Computed values

With DFT-LDA, we obtain for a Ti substitutional on Y in Y2Sc6O in Fm-3m, cubic (1 out of 8) (remark: doubtful: it includes the strain energy of another functional's geometry) an energy of substitution of 0.21 eV. With HSE06 hybrid DFT, we obtain for Rb3RhCl2F4 in C2/m, monoclinic a theoretical density of 3.205 g/cc, an average nearest-neighbour interatomic distance of 2.292 angstrom, a unit-cell parameter a of 11.55 angstrom, a b-axis lattice constant of 6.568 angstrom, a c of 7.207 angstrom and a β (conventional cell) of 106.5 °.